| crystal | system | method | remark | vacuum level offset ΔE_vac (positive polar face minus negative polar face) [eV] |
|---|---|---|---|---|
| vacuum-separated HfO2 (111) slab containing 4 cation planes and constructed from the non-centrosymmetric orthorhombic structure (space group Pca2_1) | polar axis c, with 1 × (OH⁻ added on the positive face and H⁺ added on the negative face) per 45 Å² cell | r2SCAN on r2SCAN+rVV10 geometries | not checked against measurements; sensitive to the arrangement of H | 0.43 |